{"formula": "Cd2As3I", "sg": "C2/c, no. 15", "case": "calculated at 600 K", "xc": "r2SCAN+rVV10", "cutoff frequency for 50% of the phonon heat transport in 100 nm grains [1/cm]": 28, "cutoff frequency for 90% of the phonon heat transport in 100 nm grains [1/cm]": 123}
{"formula": "In2GaAs3", "sg": "I-4m2, no. 119", "case": "calculated at 600 K", "xc": "r2SCAN+rVV10", "cutoff frequency for 50% of the phonon heat transport in 100 nm grains [1/cm]": 52, "cutoff frequency for 90% of the phonon heat transport in 100 nm grains [1/cm]": 126}
{"formula": "KAu(IO3)4", "sg": "C2, no. 5", "case": "calculated at 300 K", "xc": "r2SCAN", "cutoff frequency for 50% of the phonon heat transport in 100 nm grains [1/cm]": 32, "cutoff frequency for 90% of the phonon heat transport in 100 nm grains [1/cm]": 262}
{"formula": "Ca5Ga2N4", "sg": "Cmce, no. 64", "case": "calculated at 600 K", "xc": "r2SCAN", "cutoff frequency for 50% of the phonon heat transport in 100 nm grains [1/cm]": 73, "cutoff frequency for 90% of the phonon heat transport in 100 nm grains [1/cm]": 231}
{"formula": "FeO", "sg": "C2/c", "case": "at 300 K", "xc": "r2SCAN+U", "cutoff frequency for 50% of the phonon heat transport in 100 nm grains [1/cm]": 127, "cutoff frequency for 90% of the phonon heat transport in 100 nm grains [1/cm]": 254}
{"formula": "GaSnON", "sg": "Pca21, no. 29", "case": "calculated at 600 K", "xc": "r2SCAN+rVV10", "cutoff frequency for 50% of the phonon heat transport in 100 nm grains [1/cm]": 59, "cutoff frequency for 90% of the phonon heat transport in 100 nm grains [1/cm]": 191}
{"formula": "marcasite FeTe2", "sg": "Pnnm", "case": "at 300 K", "xc": "r2SCAN", "cutoff frequency for 50% of the phonon heat transport in 100 nm grains [1/cm]": 88, "cutoff frequency for 90% of the phonon heat transport in 100 nm grains [1/cm]": 156}
{"formula": "Co2FeGeO6", "sg": "R3, no. 146", "case": "calculated at 600 K", "xc": "r2SCAN+U", "cutoff frequency for 50% of the phonon heat transport in 100 nm grains [1/cm]": 110, "cutoff frequency for 90% of the phonon heat transport in 100 nm grains [1/cm]": 233}